Simulation summary

At the r2SCAN-D4//ωB97X-D3(BJ) level, the gas-phase dissociative ionization e⁻ + TiCl2(NMe2)2 → TiCl2(NMe2)⁺ + NMe2 + 2 e⁻ (remark: not checked against measurements) shows a thermochemical threshold energy at 0 K of 10.56 eV. At the transition-state theory on rev-vdW-DF2//r2SCAN+rVV10 level, the reaction [C5H4N]* + Ru(PhEt)(Et-chd) → [C5H4N]Ru(PhEt)* + Et-chd (Ru(PhEt)(Et-chd) = (1-ethyl-1,4-cyclohexadiene)(ethylbenzene)ruthenium) at a full inhibitor layer of pyridine (bound by pyridine → C5H4N* + ½ H2; 4.5 per nm²), less one molecule per cell, on bare TiN(100) (1.78 nm² cell, gas at 10 Pa) (remark: not checked against measurements; from a constrained structure, not a true saddle; its electronic state is in doubt; the final products' energy is unknown; with estimated vibrations) shows a log10 of the net rate per site in s⁻¹, ignoring competing reactions (150 °C) of -59.1, a log10 of the net rate per site in s⁻¹, ignoring competing reactions (250 °C) of -48.0 and a log10 of the net rate per site in s⁻¹, ignoring competing reactions (350 °C) of -40.5. At the r2SCAN level, P at the Σ5 symmetric tilt grain boundary on the (310) plane with [001] tilt axis in fcc Rh (one solute atom per 0.91 nm²) (remark: this method missed its lab check) shows a segregation energy from a substitutional site in bulk Rh (negative if bound) (most stable site) of -1.80 eV. At the PBEsol ΔSCF on r2SCAN+rVV10 geometries level, a Si atom (bonded to 2 H and 2 I) of intact adsorbed SiH2I2 on bare Si(100) in the p(2×2) buckled-dimer reconstruction (coverage 0.85 per nm²) (remark: not checked against measurements; at best metastable, as a reacted form is lower; less sure, as electrons probably drifted into a level that the hole pulls down) shows a core-level Si 2p3/2 binding-energy shift (relative to Si bonded to 2 H and 2 I in gaseous SiH2I2) of -1.24 eV. According to LDA, Hf0.5Zr0.5O2:Ga (Pca2₁, 6.25% cation-site substitution, 1.56% of O sites vacant for charge balance) ((001) film at -3% biaxial strain, one quasi-random Hf15Zr15Ga2O63 cell, uniform polarization reversal through the tetragonal structure) (remark: the same calculation in r2SCAN+rVV10 missed its lab check; real films switch at far lower fields) has an intrinsic coercive field from the path's steepest slope (forward) of 10.7 MV/cm and an intrinsic coercive field from the path's steepest slope (backward) of 8.3 MV/cm. According to r2SCAN, an O atom (bonded to 2 In, 1 Ga and 1 Zn at 1.94 to 2.38 Å) in amorphous 4:2:3 indium-gallium-zinc oxide (defect-free, quenched sample 4) (remark: such values missed their lab check; a learned potential made the glass) has a quadrupole coupling C_Q of ¹⁷O of 3.25 MHz and a field-gradient asymmetry η of 0.28. According to rev-vdW-DF2, the conversion of adsorbed Hf(NH3)I3 to adsorbed Hf(NH2)(HI)I2 on the Hf/N-terminated HfN(100) surface (remark: this method missed its lab check; the program warned about an electronic state) has an activation barrier from the adsorbed reactant of 1.60 eV. At the rev-vdW-DF2 level, the reaction Ni(acac)2* → Ni(acac)* + acac* on Al/Ni-terminated NiAl(110) precovered with 2.4 CH3 per nm² (1.64 nm² cell, acac: acetylacetonate) (remark: this method missed its lab check on clean surfaces' barriers; only an estimate, as no saddle converged; the clean surface's value is doubtful; it binds differently on the clean surface) shows an energy of the transition state less that on the clean surface, both relative to the gas of 0.22 eV. At the PBE0-D3(BJ)//ωB97X-D3(BJ) level, the gas-phase EI fragmentation pathway HC3N + e⁻ → NCCC + H⁺ + 2e⁻ (parent molecule: cyanoacetylene) shows a thermochemical threshold energy at 0 K of 19.36 eV. According to LAK on r2SCAN geometries, an O atom (bonded to 2 In and 1 Zn; to 2 In and 2 Zn without the defect; 3.56 Å from the defect) at interstitial H (charge -1; as H on metal; nearest metals In at 1.8 Å, Zn at 2.1 Å, In at 2.8 Å, Ga at 3.1 Å and Zn at 3.3 Å) in amorphous InGaZnO4 (cooled at 270 K/ps) (remark: such values missed their lab check; a learned potential made the glass; usually not the lowest form at this charge; includes a lasting rearrangement of the glass) has a quadrupole coupling C_Q of ¹⁷O of 3.23 MHz. At the r2SCAN with HSE06 band edges + a polaron self-interaction correction level, a Na atom occupying a Zr lattice site (Na_{Zr}) in triclinic HfZrO4 (space group P-1) (an ordered alloy, in the growth that favours it most, with chemical potentials relative to the elements of -2.29 eV for Na and -9.04 eV for Zr) (remark: not checked against measurements) shows a formation energy with Fermi level at valence band top (charge -2) of 7.45 eV. At the r2SCAN+rVV10//rev-vdW-DF2 level, the dissociation of adsorbed CH3OH into adsorbed CH2OH and H on the Co/Si-terminated CoSi(100) surface (remark: not checked against measurements; the slab's lower magnetic state isn't used) shows a reaction energy (each species adsorbed separately) of 0.33 eV. According to ωB97M-V//ωB97X-D3(BJ), gaseous WS3 (name: tungsten trisulfide) has a change in the cation's energy on relaxing from the neutral's geometry of -0.10 eV and a change in the anion's energy on relaxing from the neutral's geometry of -0.44 eV. According to r2SCAN, a Zn atom (bonded to 5 O; 3.90 Å from the defect) at an O vacancy (charge +2; the missing O was bonded to 2 In and 2 Zn; nearest metals In at 1.8 Å, Zn at 2.2 Å, Zn at 2.5 Å, In at 2.9 Å and Zn at 3.2 Å) in amorphous In-Zn-O with In:Zn = 1:5 (remark: such values missed their lab check; a learned potential made the glass) has a quadrupole coupling C_Q of ⁶⁷Zn of -16.9 MHz and a field-gradient asymmetry η of 0.56. According to optB88-vdW//r2SCAN+rVV10, the reaction Ru(tmm)(CO)3 → Ru(tmm)(CO)3* (between the inhibitors; Ru(tmm)(CO)3 = tricarbonyl(trimethylenemethane)ruthenium) at a full inhibitor layer of trimethylamine (bound by NMe3 → C3H8N* + ½ H2; 3.2 per nm²), less one molecule per cell, on clean (0001) facet of Ru (1.57 nm² cell) (remark: not checked against measurements; the top may be a constrained point on the way into the layer) has a transition-state energy (relative to the separated reactants) of -0.54 eV and an activation barrier (from the adsorbed state) of 0.36 eV. According to HSE06, a vacancy of N next to a vacancy of Si in beta-Si3N4 (space group P63/m) (on the N site with 3 Si neighbours at a mean 1.74 Å, net spin 0 μB at charge -1 and 1 μB at charge -2, in a metastable form at charge -2) (remark: one charge is never the lowest (negative U)) has a mass-weighted displacement ΔQ between the charge states (-1/-2) of 4.17 amu^½ Å and a largest displacement of an atom between the charge states (-1/-2) of 0.93 Å.